Calculated properties

PBEsol gives a neutral missing O atom (Va_O) (site 4 of 4) in IrV2WO8 in Imm2 (36-atom host supercell) a density of states within about 0.4 eV of the Fermi level of 0.347 states/eV per atom, a spin polarisation near the Fermi level of 51.80 %, a net spin moment of the cell of 5.813 μB and a largest spin moment on one atom of 1.118 μB.
PBEsol predicts that a neutral Co-on-Al antisite (Co_Al) (next to 9 Al and 3 Co) in Al3Cu2Co in P3m1 (54-atom host supercell) has a density of states within about 0.4 eV of the Fermi level of 0.527 states/eV per atom, a spin polarisation near the Fermi level of -11.11 %, a net spin moment of the cell of 4.493 μB and a largest spin moment on one atom of 0.668 μB.
SOGGA gives a neutral Ge interstitial (Ge_i) in NiCo3Ge8 in C2 (36-atom host supercell) a density of states within about 0.4 eV of the Fermi level of 0.352 states/eV per atom.
mBEEF gives Ir4Fe4Cr in I4/mmm a density of states within about 0.4 eV of the Fermi level of 1.048 states/eV per atom, a spin polarisation near the Fermi level of -5.17 % and a largest spin moment on one atom of 3.000 μB.
r2SCAN+SOC gives Al9CuAgPt in P4mm a density of states within about 0.4 eV of the Fermi level of 0.285 states/eV per atom.
SCAN predicts that a neutral Pd interstitial (Pd_i) in kotulskite (PdTe) in P6_3/mmc (32-atom host supercell) has a density of states within about 0.4 eV of the Fermi level of 0.506 states/eV per atom.
r2SCAN predicts that a neutral missing Pd atom (v_Pd) in Cu6Pd in R-3m (28-atom host supercell) has a density of states within about 0.4 eV of the Fermi level of 0.294 states/eV per atom.
LDA gives Mo substituting for Nb in Ta4NbCN4 in P3m1 (1 in 4) a density of states within about 0.4 eV of the Fermi level of 0.291 states/eV per atom.
HISS gives a neutral missing Nb atom (v_Nb) (site 3 of 3) in Ru3Nb5 in P4/mmm (32-atom host supercell) a density of states within about 0.4 eV of the Fermi level of 0.572 states/eV per atom.
HSE12s predicts that IrSr6Ba8 in R-3 has a density of states within about 0.4 eV of the Fermi level of 1.106 states/eV per atom.
r2SCAN predicts that a neutral Cd vacancy in Cd4FeOSe4 in I-4 (30-atom cell) has a density of states within about 0.4 eV of the Fermi level of 0.214 states/eV per atom, a spin polarisation near the Fermi level of -98.29 %, a net spin moment of the cell of 14 μB and a largest spin moment on one atom of 3.714 μB.
PBEsol predicts that a Ge-for-Si substitution (Ge_Si) in WV2Si2 in P4/mbm (substitution level 1/12) has a density of states within about 0.4 eV of the Fermi level of 0.804 states/eV per atom.
HSE06 predicts that Sc3Sb2S in P-3m1 has a density of states within about 0.4 eV of the Fermi level of 0.276 states/eV per atom.
HSE06 gives a Mg-for-Ga substitution (Mg_Ga) (site 1 of 3) in Al5Ga3N7As in Cm (substitution level 1/6) (remark: doubtful: the cell isn't fully relaxed) a density of states within about 0.4 eV of the Fermi level of 0.015 states/eV per atom.
HSE06 predicts that NbW3Se6Te2 in P3m1 has a density of states within about 0.4 eV of the Fermi level of 0.195 states/eV per atom.
HISS gives a neutral O interstitial in Sc5Bi4Te in I4/m (30-atom cell) a density of states within about 0.4 eV of the Fermi level of 0.155 states/eV per atom.